First-principles data

When wurtzite AlN with 16.7% Mg and 16.7% Ti on the cation sublattice ((0001) film at +1% biaxial strain, one quasi-random Al32Mg8Ti8N48 cell) is calculated with DFT (PBEsol) (remark: the same calculation in r2SCAN+rVV10 missed its lab check), the high-frequency dielectric constant perpendicular to the c axis is 5.43 and the ion-clamped dielectric constant parallel to c is 5.84.
We ran DFT (r2SCAN) on wurtzite Al0.67Sc0.33N with La on 2.08% of the cation sites (stress-free, one quasi-random Al31Sc16LaN48 cell) (remark: the same calculation in r2SCAN+rVV10 missed its lab check) and found that its high-frequency dielectric constant perpendicular to the c axis is 5.09 and its ion-clamped dielectric constant parallel to c is 5.28.
When wurtzite AlN with Si on 6.25% of the cation sites and compensating vacancies on 2.08% of the cation sites ((0001) film at +2% biaxial strain, one quasi-random Al44Si3N48 cell) is calculated with DFT (r2SCAN) (remark: the same calculation in r2SCAN+rVV10 missed its lab check), the high-frequency dielectric constant perpendicular to the c axis is 4.25 and the ion-clamped dielectric constant parallel to c is 4.39.
We ran DFT (PBEsol) on hexagonal wurtzite ZnO (stress-free) (remark: the same calculation in r2SCAN+rVV10 missed its lab check) and found that its high-frequency dielectric constant perpendicular to the c axis is 5.27 and its ion-clamped dielectric constant parallel to c is 5.32.
When wurtzite Al0.75Sc0.25N with Si on 6.25% of the cation sites and compensating vacancies on 2.08% of the cation sites (stress-free, one quasi-random Al32Sc12Si3N48 cell) is calculated with DFT-LDA (remark: the same calculation in r2SCAN+rVV10 missed its lab check), the high-frequency dielectric constant perpendicular to the c axis is 5.16 and the ion-clamped dielectric constant parallel to c is 5.43.
We ran DFT-LDA on arsenic-substituted Al₀.₇₅Sc₀.₂₅N in the wurtzite structure at an anion-site concentration of 2.08% (stress-free, one quasi-random Al36Sc12N47As cell) (remark: the same calculation in r2SCAN+rVV10 missed its lab check) and found that its high-frequency dielectric constant perpendicular to the c axis is 5.29 and its ion-clamped dielectric constant parallel to c is 5.64.
When Lu-doped wurtzite Al₀.₇₅Sc₀.₂₅N with Lu on 4.17% of cation sites (stress-free, one quasi-random Al34Sc12Lu2N48 cell) is calculated with r2SCAN+rVV10 (remark: this method missed its lab check), the high-frequency dielectric constant perpendicular to the c axis is 4.90 and the ion-clamped dielectric constant parallel to c is 5.09.
When Lu-doped wurtzite GaN with Lu on 33.3% of cation sites ((0001) film at -3% biaxial strain, one quasi-random Ga32Lu16N48 cell) is calculated with DFT (PBEsol) (remark: the same calculation in r2SCAN+rVV10 missed its lab check), the high-frequency dielectric constant perpendicular to the c axis is 6.28 and the ion-clamped dielectric constant parallel to c is 6.46.
We ran DFT (r2SCAN) on wurtzite AlN with Ca on 12.5% of the cation sites and Ti on 12.5% of the cation sites (stress-free, one quasi-random Al36Ca6Ti6N48 cell) (remark: the same calculation in r2SCAN+rVV10 missed its lab check) and found that its high-frequency dielectric constant perpendicular to the c axis is 4.92 and its ion-clamped dielectric constant parallel to c is 5.17.
When wurtzite AlN with 8.33% Zn and 8.33% Hf on the cation sublattice ((0001) film at +1% biaxial strain, one quasi-random Al40Zn4Hf4N48 cell) is calculated with DFT (r2SCAN) (remark: the same calculation in r2SCAN+rVV10 missed its lab check), the high-frequency dielectric constant perpendicular to the c axis is 4.61 and the ion-clamped dielectric constant parallel to c is 4.87.
When La-doped wurtzite Al₀.₇₅Sc₀.₂₅N with La on 8.33% of cation sites ((0001) film at -1% biaxial strain, one quasi-random Al32Sc12La4N48 cell) is calculated with DFT (PBEsol) (remark: the same calculation in r2SCAN+rVV10 missed its lab check), the high-frequency dielectric constant perpendicular to the c axis is 5.78 and the ion-clamped dielectric constant parallel to c is 5.95.
We ran DFT (r2SCAN) on Ga-doped wurtzite Al₀.₇₅Sc₀.₂₅N with Ga on 8.33% of cation sites (stress-free, one quasi-random Al32Sc12Ga4N48 cell) (remark: the same calculation in r2SCAN+rVV10 missed its lab check) and found that its high-frequency dielectric constant perpendicular to the c axis is 4.86 and its ion-clamped dielectric constant parallel to c is 5.07.
When Y-doped wurtzite Al₀.₇₅Sc₀.₂₅N with Y on 8.33% of cation sites ((0001) film at +2% biaxial strain, one quasi-random Al32Sc12Y4N48 cell) is calculated with DFT (r2SCAN) (remark: the same calculation in r2SCAN+rVV10 missed its lab check), the high-frequency dielectric constant perpendicular to the c axis is 5.05 and the ion-clamped dielectric constant parallel to c is 5.27.
When wurtzite AlN with 4.17% B and 4.17% Gd on the cation sublattice (stress-free, one quasi-random Al44B2Gd2N48 cell) is calculated with hybrid DFT (HSE06) (remark: the same calculation in r2SCAN+rVV10 missed its lab check), the high-frequency dielectric constant perpendicular to the c axis is 4.33 and the ion-clamped dielectric constant parallel to c is 4.47.
When wurtzite AlN with Ca on 8.33% of the cation sites and Ti on 8.33% of the cation sites ((0001) film at +3% biaxial strain, one quasi-random Al40Ca4Ti4N48 cell) is calculated with DFT (PBEsol) (remark: the same calculation in r2SCAN+rVV10 missed its lab check), the high-frequency dielectric constant perpendicular to the c axis is 5.24 and the ion-clamped dielectric constant parallel to c is 5.59.
We ran r2SCAN+rVV10 on B-doped wurtzite Ga₀.₇₅Sc₀.₂₅N with B on 16.7% of cation sites (stress-free, one quasi-random Ga28Sc12B8N48 cell) (remark: this method missed its lab check) and found that its high-frequency dielectric constant perpendicular to the c axis is 5.87 and its ion-clamped dielectric constant parallel to c is 6.00.
When Sc-doped wurtzite GaN with Sc on 33.3% of cation sites ((0001) film at -3% biaxial strain, one quasi-random Ga32Sc16N48 cell) is calculated with DFT-LDA (remark: the same calculation in r2SCAN+rVV10 missed its lab check), the high-frequency dielectric constant perpendicular to the c axis is 6.09 and the ion-clamped dielectric constant parallel to c is 6.32.
When wurtzite AlN with 8.33% Ca and 8.33% Zr on the cation sublattice ((0001) film at -2% biaxial strain, one quasi-random Al40Ca4Zr4N48 cell) is calculated with DFT (r2SCAN) (remark: the same calculation in r2SCAN+rVV10 missed its lab check), the high-frequency dielectric constant perpendicular to the c axis is 4.65 and the ion-clamped dielectric constant parallel to c is 4.88.
When Y-doped wurtzite GaN with Y on 33.3% of cation sites ((0001) film at -2% biaxial strain, one quasi-random Ga32Y16N48 cell) is calculated with DFT (PBEsol) (remark: the same calculation in r2SCAN+rVV10 missed its lab check), the high-frequency dielectric constant perpendicular to the c axis is 6.53 and the ion-clamped dielectric constant parallel to c is 6.63.
When wurtzite AlN with Nd on 8.33% of the cation sites (stress-free, one quasi-random Al44Nd4N48 cell) is calculated with hybrid DFT (HSE06) (remark: the same calculation in r2SCAN+rVV10 missed its lab check), the high-frequency dielectric constant perpendicular to the c axis is 4.49 and the ion-clamped dielectric constant parallel to c is 4.63.
When In-doped wurtzite Al₀.₆₇Sc₀.₃₃N with In on 4.17% of cation sites (stress-free, one quasi-random Al30Sc16In2N48 cell) is calculated with DFT (PBEsol) (remark: the same calculation in r2SCAN+rVV10 missed its lab check), the high-frequency dielectric constant perpendicular to the c axis is 5.49 and the ion-clamped dielectric constant parallel to c is 5.82.
We ran hybrid DFT (HSE06) on wurtzite AlN with 8.33% Be and 8.33% Ti on the cation sublattice (stress-free, one quasi-random Al40Be4Ti4N48 cell) (remark: the same calculation in r2SCAN+rVV10 missed its lab check) and found that its high-frequency dielectric constant perpendicular to the c axis is 4.47 and its ion-clamped dielectric constant parallel to c is 4.77.
When In-doped wurtzite AlN with In on 16.7% of cation sites ((0001) film at -3% biaxial strain, one quasi-random Al40In8N48 cell) is calculated with DFT (PBEsol) (remark: the same calculation in r2SCAN+rVV10 missed its lab check), the high-frequency dielectric constant perpendicular to the c axis is 4.90 and the ion-clamped dielectric constant parallel to c is 5.24.
When wurtzite GaN with 16.7% Ca and 16.7% Ti on the cation sublattice ((0001) film at -2% biaxial strain, one quasi-random Ga32Ca8Ti8N48 cell) is calculated with r2SCAN+rVV10 (remark: this method missed its lab check), the high-frequency dielectric constant perpendicular to the c axis is 5.96 and the ion-clamped dielectric constant parallel to c is 6.19.
When wurtzite-type Al₀.₆₇Sc₀.₃₃N substituted with zinc on 18.8% of the cation sites and compensating nitrogen vacancies on 6.25% of the nitrogen sites (stress-free, one quasi-random Al23Sc16Zn9N45 cell) is calculated with DFT (PBEsol) (remark: the same calculation in r2SCAN+rVV10 missed its lab check), the high-frequency dielectric constant perpendicular to the c axis is 5.73 and the ion-clamped dielectric constant parallel to c is 6.24.
When Y-doped wurtzite Al₀.₇₅Sc₀.₂₅N with Y on 16.7% of cation sites ((0001) film at -1% biaxial strain, one quasi-random Al28Sc12Y8N48 cell) is calculated with DFT-LDA (remark: the same calculation in r2SCAN+rVV10 missed its lab check), the high-frequency dielectric constant perpendicular to the c axis is 5.68 and the ion-clamped dielectric constant parallel to c is 5.89.
We ran r2SCAN+rVV10 on wurtzite Al0.75Sc0.25N with Ga on 8.33% of the cation sites ((0001) film at +1% biaxial strain, one quasi-random Al32Sc12Ga4N48 cell) (remark: this method missed its lab check) and found that its high-frequency dielectric constant perpendicular to the c axis is 4.90 and its ion-clamped dielectric constant parallel to c is 5.12.
When Y-doped wurtzite GaN with Y on 16.7% of cation sites ((0001) film at +3% biaxial strain, one quasi-random Ga40Y8N48 cell) is calculated with DFT (r2SCAN) (remark: the same calculation in r2SCAN+rVV10 missed its lab check), the high-frequency dielectric constant perpendicular to the c axis is 5.98 and the ion-clamped dielectric constant parallel to c is 5.91.
We ran DFT (r2SCAN) on yttrium-doped wurtzite AlN (8.33% of cation sites) with dopants filling consecutive basal planes in turn (stress-free, Al44Y4N48 cell) (remark: the same calculation in r2SCAN+rVV10 missed its lab check) and found that its high-frequency dielectric constant perpendicular to the c axis is 4.51 and its ion-clamped dielectric constant parallel to c is 4.58.
When Be-doped wurtzite ZnO with Be on 8.33% of cation sites ((0001) film at -2% biaxial strain, one quasi-random Zn44Be4O48 cell) is calculated with DFT (PBEsol) (remark: the same calculation in r2SCAN+rVV10 missed its lab check), the high-frequency dielectric constant perpendicular to the c axis is 4.81 and the ion-clamped dielectric constant parallel to c is 4.99.
When Cd-doped wurtzite ZnO with Cd on 25% of cation sites ((0001) film at -2% biaxial strain, one quasi-random Zn36Cd12O48 cell) is calculated with DFT (r2SCAN) (remark: the same calculation in r2SCAN+rVV10 missed its lab check), the high-frequency dielectric constant perpendicular to the c axis is 4.95 and the ion-clamped dielectric constant parallel to c is 5.10.
We ran hybrid DFT (HSE06) on wurtzite AlN with 16.7% Li and 16.7% V on the cation sublattice (stress-free, one quasi-random Al32Li8V8N48 cell) (remark: the same calculation in r2SCAN+rVV10 missed its lab check; only r2SCAN+rVV10 found the lowest electronic state) and found that its high-frequency dielectric constant perpendicular to the c axis is 6.26 and its ion-clamped dielectric constant parallel to c is 5.86.